Calculated properties

- gaseous VCpF, name: (cyclopentadienyl)fluorovanadium: B2GP-PLYP-D3(BJ)//ωB97X-D3(BJ) (remark: not checked against measurements; a ground state's spin is unsure; the ion is at best metastable) anion vertical detachment energy 0.25 eV
- gaseous TiCl4(NCMe), name: (acetonitrile)tetrachlorotitanium: ωB97M-V//ωB97X-D3(BJ) (remark: not checked against measurements; unsure, as CCSD(T) disagrees) anion vertical detachment energy (the anion is in loosely held pieces) 3.96 eV
- gaseous CoCp(CO)(NMe3), name: carbonyl(cyclopentadienyl)(trimethylamine)cobalt: r2SCAN-D4//ωB97X-D3(BJ) (remark: not checked against measurements) anion vertical detachment energy (the anion is in loosely held pieces) 1.61 eV
- gaseous CuCl(NCMe), name: (acetonitrile)chlorocopper: r2SCAN-D4//ωB97X-D3(BJ) (remark: not checked against measurements) anion vertical detachment energy (the anion is rearranged) 2.56 eV